Simulation summary

Within r2SCAN, orthorhombic AlNi₄(001) in No. 74 (11.9 Å film) is found to have a total magnetic moment per atom of 0.32 μ_B/atom.

A germanium substitutional on boron (Ge_B) in trigonal Ba₂BO₃Br in No. 164 (1 in 6) was studied in GW (G₀W₀@r2SCAN), where its computed E_LUMO − E_HOMO equals 2.695 eV.

La3NiInS7 in P63 was studied in SOGGA, where its total magnetization of the cell equals 4 μB and its maximum local spin moment equals 1.209 μB.

Within rev-vdW-DF2, a neutral selenium-on-molybdenum antisite defect (Se_Mo) (site 1 of 3) in orthorhombic Mo₃NbS₄Se₄ in No. 25 (24-atom cell, from the pure elements) (remark: doubtful: it includes the strain energy of another functional's geometry) is found to have a ΔEf of 5.35 eV.

orthorhombic YB(100) in No. 63 (5.3 Å film) was studied in r2SCAN+D3(BJ), where its surface formation energy equals 1.92 J/m².

Within OFR2, monoclinic TiSrO₃(100) in No. 11 (21.5 Å film) (remark: doubtful: it includes the strain energy of another functional's geometry) is found to have a surface formation energy of 0.94 J/m².

Within HISS, a zinc substitutional on indium (Zn_In) in tetragonal InLa₄Te₃ in No. 139 (1 in 4) is found to have a near-Fermi-level density of states (DOS, window half-width ≈ 0.4 eV) of 0.356 states/eV per atom.

Within r2SCAN, a neutral gold-on-calcium antisite defect (Au_Ca) in tetragonal GaAu₂CaGe in No. 129 (30-atom cell) is found to have an average nearest-neighbor outward relaxation at the defect site of 0.011 Å and a largest atomic shift in the host crystal of 0.106 Å.

A neutral zinc-on-gallium antisite defect (Zn_Ga) in orthorhombic GaZnNO in No. 26 (32-atom cell) was studied in r2SCAN, where its total magnetization of the cell equals 0.926 μB and its maximum local spin moment equals 0.147 μB.

An antimony substitutional on arsenic (Sb_As) in triclinic H₂CuFe₂As₂O₁₀ in No. 2 (1 in 4) was studied in r2SCAN (remark: not the ground state), where its unit cell dimension a equals 5.197 Å, its b lattice parameter equals 5.315 Å, its lattice parameter c equals 7.598 Å, its doped-site bond distance d_avg, averaged over the 4 nearest neighbours equals 1.871 Å and its atomic volume change ΔΩ/Ω0 equals 2.273 %.

Within r2SCAN, a neutral vacant vanadium site (Va_V) (site 3 of 5) in orthorhombic Ga₃AuV₁₂ in No. 47 (32-atom cell) is found to have an average nearest-neighbor outward relaxation at the defect site of -0.009 Å and a largest atomic shift in the host crystal of 0.069 Å.

monoclinic GeO₂(001) in No. 12 (6.0 Å film) was studied in rigid-ion Morse (force field), where its surface formation energy equals 1.42 J/m².

The (001) surface of CaSnF6 in Fm-3m (12.7 Å film) was studied in LDA, where its ionization potential equals 9.52 eV.

rhombohedral PtRb₄As₂(112̄0) in No. 166 (11.6 Å film) was studied in AM05, where its near-Fermi-level density of states (DOS, window half-width ≈ 0.2 eV) equals 0.981 states/eV per atom.

Within mBEEF, orthorhombic TiInAgS₃(010) in No. 63 (15.1 Å film) (remark: doubtful: it includes the strain energy of another functional's geometry) is found to have a surface formation energy of 0.40 J/m².

rhombohedral Al₃Cu(112̄0) in No. 166 (5.6 Å film) was studied in LDA, where its computed bandgap energy equals 0.00 eV.

A neutral vacant sulfur site (Va_S) (site 3 of 8) in monoclinic ordered Hg₀.₁₂₅Zn₀.₈₇₅S in No. 8 (32-atom cell) was studied in LDA, where its computed largest gap near EF equals 1.648 eV and its computed E_LUMO − E_HOMO equals 1.648 eV.

Ga4AlP4Sb in Cm was studied in HISS+SOC, where its computed min. direct gap equals 1.747 eV.

A thin film exposing the (110) face of MnMoV₂ (about 8 Å thick) was studied in PBEsol, where its unit cell dimension a equals 4.162 Å, its b lattice parameter equals 5.886 Å, its mean nearest-neighbor separation equals 2.454 Å and its thickness between the outermost atoms equals 6.218 Å.

Within HSE03, tetragonal Al₃Cu₂Ni in No. 123 is found to have a near-Fermi-level density of states (DOS, window half-width ≈ 0.2 eV) of 0.162 states/eV per atom.

Within r2SCAN, monoclinic GaIn₃NAs₃(010) in No. 8 (8.1 Å film) is found to have a mean nearest-neighbor separation of 2.288 Å, a slab thickness d between the centres of the outermost atoms of 7.250 Å and a shortest interatomic distance of 1.860 Å.

tetragonal ordered Hg₀.₂Zn₀.₈Te(100) in No. 119 (6.5 Å film) was studied in HSEsol, where its E_vac − E_CBM equals 3.50 eV.

tetragonal CuZrHf₄ in No. 123 was studied in r2SCAN, where its unit cell dimension a equals 3.146 Å, its lattice parameter c equals 12.46 Å, its volumetric mass density equals 11.70 g/cc, its mean nearest-neighbor separation equals 2.963 Å and its shortest interatomic distance equals 2.821 Å.

tetragonal RuMoV(100) in No. 129 (7.5 Å film) was studied in BEEF-vdW, where its computed bandgap energy equals 0.00 eV.

A germanium substitutional on silicon (Ge_Si) (8-fold site) in trigonal Sr₃Si₅ in No. 157 (1 in 15) was studied in HSE06, where its near-Fermi-level density of states (DOS, window half-width ≈ 0.4 eV) equals 0.258 states/eV per atom.

The (010) surface of Mn2Ag2AlS6 in C2/m (10.1 Å film) was studied in HSEsol (remark: doubtful: it includes the strain energy of another functional's geometry), where its surface formation energy equals 0.37 J/m².

Within HISS, orthorhombic CuGe₃As₄ in No. 31 is found to have a near-Fermi-level density of states (DOS, window half-width ≈ 0.4 eV) of 0.133 states/eV per atom.

A fluorine substitutional on oxygen (F_O) in cubic Cu₇SrO₁₂ in No. 204 (1 in 24) was studied in PBEsol, where its ΔE_sub equals -1.73 eV.

trigonal FeRbO₆I(112̄0) in No. 149 (5.0 Å film) was studied in HSE06, where its ionization potential equals 8.12 eV.

orthorhombic ordered SnS₀.₅Se₁.₅ in No. 31 was studied in HSE06+D3(BJ), where its computed largest gap near EF equals 1.287 eV and its computed E_LUMO − E_HOMO equals 1.287 eV.

Within M08-SO, chalcopyrite CuBSe₂ is found to have a computed largest gap near EF of 4.555 eV and a computed E_LUMO − E_HOMO of 4.555 eV.

Within MACE-MPA-0 (machine-learned potential), monoclinic Ni₃CoTi₈ in No. 12 is found to have a formation enthalpy of -0.29 eV/atom.